First-principles data

formula, symmetry, method, result
As2 Ca6 Cs1 K1 Si2, "R3m, rhombohedral", r2SCAN, average volume per atom 33.8 Å³ per atom
O5 Sn2 Zn1, "Cmcm, orthorhombic", HSE06, theoretical min. direct gap 2.97 eV; theoretical Eg^SOC 2.75 eV